DFT results

## amorphous phase of Al$_{2}$O$_{3}$, reaction Al-O + H2O → Al-OH + H-O of one molecule with one Al-O bond, at one 1.79 Å bond picked as typical, with the attacked Al bonded to 4 O, and the leaving O to 3 Al at angles of 125° and 134° to the bond, in the product
r²SCAN+rVV10 results
remark: a learned potential made the glass; other bonds change too; the attacked bond doesn't fully break
atoms-in-molecules (AIM) charge on the Al undergoing attack: 2.51 e
Bader effective charge of the departing O atom: -1.57 e
Bader charge of the oxygen from the molecule: -1.50 e
Bader charge of the transferred hydrogen: 0.67 e